formula  space group  case  measured  functional  result
monoclinic HfWTi$_2$O$_8$  Cm, no. 8  -  -  MACE-MPA-0 (machine-learned potential)  lowest optical phonon frequency at Γ (imaginary shown as negative) 72.96 cm-1
alpha-quartz SiO$_2$  -  (0001) plane strained biaxially by +2%, remaining dimensions unchanged  unstrained SiO2 (α-quartz, P3121): electronic permittivity = 2.4  PBE  lowest optical phonon frequency at Γ (imaginary shown as negative) 77.80 cm-1; mean clamped-ion dielectric constant 2.369
orthorhombic TiMo  Cmmm, no. 65  -  -  r2SCAN  lowest optical phonon frequency at Γ (imaginary shown as negative) 169.4 cm-1
AlB2-type LuB$_2$  -  -  -  PBE  lowest optical phonon frequency at Γ (imaginary shown as negative) 358.8 cm-1
KCuIn  F-43m  -  -  SevenNet-0 (machine-learned potential)  lowest optical phonon frequency at Γ (imaginary shown as negative) 56.60 cm-1
trigonal Cd$_2$HgS$_3$  P3m1, no. 156  (0001) plane strained biaxially by +2%, remaining dimensions unchanged  -  PET-OMAD-S (machine-learned potential)  lowest optical phonon frequency at Γ (imaginary shown as negative) 27.88 cm-1
monoclinic Sc$_3$GaP$_4$  Cm, no. 8  -  -  PBEsol  lowest optical phonon frequency at Γ (imaginary shown as negative) 39.00 cm-1
trigonal Hf$_2$NbMoN$_4$  P3m1, no. 156  -  -  PET-OMat-S (machine-learned potential)  lowest optical phonon frequency at Γ (imaginary shown as negative) 79.71 cm-1
Mg4SSeTe2  Pm  -  -  SevenNet-0 (machine-learned potential)  lowest optical phonon frequency at Γ (imaginary shown as negative) 47.68 cm-1
ThO2  Fm-3m  -  electronic permittivity = 4.3 (square of refractive index above lattice frequencies), refractive index = 2.1113 (at 589 nm)  r2SCAN+D3(BJ)-ATM  lowest optical phonon frequency at Γ (imaginary shown as negative) 273.7 cm-1; mean clamped-ion dielectric constant 4.512; directionally averaged long-wavelength refractive index 2.124; birefringence (n$_e$ − n$_o$) 0.000
trigonal NbMo$_2$  P$\bar{3}$m1, no. 164  biaxially strained by +1.2% in the (0001) plane  -  PET-OMAD-S (machine-learned potential)  lowest optical phonon frequency at Γ (imaginary shown as negative) 181.8 cm-1
ZnAl2Se4  I-4  -3% uniaxial strain along [001]  -  r2SCAN  lowest optical phonon frequency at Γ (imaginary shown as negative) 85.76 cm-1